BiVO$_{4}$ (C2/c)
functional: r²SCAN shifted to the HSE06 gap+SOC
long-wavelength index of refraction: 2.18
high-frequency relative permittivity: 4.74
real refractive index (589 nm): 2.26
birefringence in the long-wavelength limit: 0.185
birefringence at 589 nm: 0.200
V$_{d}$: 21
experiment: refractive index = 2.41 (at 671 nm, least principal value)

NaMgBi (P4/nmm)
functional: r²SCAN shifted to the HSE06 gap+SOC
long-wavelength index of refraction: 3.51
high-frequency relative permittivity: 12.3
real refractive index (589 nm): 3.76
birefringence in the long-wavelength limit: 0.285
birefringence at 589 nm: 0.114
direct-transition absorption onset at α = 1 × 10⁴ cm⁻¹: 0.46 eV